First-principles data

[r²SCAN] tetragonal V4GaAl4 [No. 139]: CIELAB lightness L* = 79, a* = -2, color parameter b* = 2, CIELAB chroma C* = 3
[r²SCAN] tetragonal SrAg2Al2 [No. 139]: CIELAB lightness L* = 87, a* = -1, color parameter b* = 7, CIELAB chroma C* = 7
[r²SCAN] ZrTiGa [P63/mmc]: CIELAB lightness L* = 77, a* = -1, color parameter b* = 0.00, CIELAB chroma C* = 1
[r²SCAN] monoclinic RhGeSb [No. 14]: CIELAB lightness L* = 74, a* = -2, color parameter b* = -5, CIELAB chroma C* = 5
[r²SCAN] KCuTiSeS2 [P21/m]: CIELAB lightness L* = 63, a* = -6, color parameter b* = 14, CIELAB chroma C* = 15
[r²SCAN] orthorhombic ErNiGa [No. 62]: CIELAB lightness L* = 78, a* = 1, color parameter b* = 7, CIELAB chroma C* = 7
[r²SCAN] tetragonal LaCu4P3 [No. 123]: CIELAB lightness L* = 68, a* = 12, color parameter b* = 4, CIELAB chroma C* = 12
[r²SCAN] tetragonal ErPt2Si2 [No. 129]: CIELAB lightness L* = 71, a* = 1, color parameter b* = 7, CIELAB chroma C* = 7